Compound & Space group & Case & Method & Remark & Average nearest-neighbor distance [angstrom] & z$_{max}$ − z$_{min}$ of the slab's atomic positions [angstrom] & Minimum distance between any two atoms [angstrom] \\
\hline
(010) W$_{3}$GeSi$_{5}$ surface & Fmm2 & 20.7 Å film & PBE & - & 2.574 & 18.58 & 2.514 \\
(11-20) Pb$_{3}$S$_{2}$Se surface & P-3m1 & 8.4 Å film & LDA & - & 2.720 & 6.294 & 2.694 \\
(11-20) La$_{2}$FeAlO$_{6}$ surface & R-3 & 8.3 Å film & PBE & not the ground state & 1.992 & 7.525 & 1.827 \\
(11-20) hcp thallium surface & - & 6.9 Å film & PBEsol & - & 3.198 & 4.631 & 3.180 \\
(100) In$_{3}$Ga$_{2}$As$_{5}$ surface & Imm2 & 6.3 Å film & r2SCAN & - & 2.518 & 4.865 & 2.419 \\
CaCuP & P63/mmc & (11-20) surface, 8.0 Å film & PBEsol & - & 2.431 & 5.964 & 2.203 \\
(010) CdSb-type zinc monoantimonide surface & - & 11.7 Å film & PBE & - & 2.648 & 9.777 & 2.604 \\
(100) Pt$_{3}$Au$_{2}$Cu surface & C2/m & 17.3 Å film & PBE & - & 2.710 & 15.89 & 2.655 \\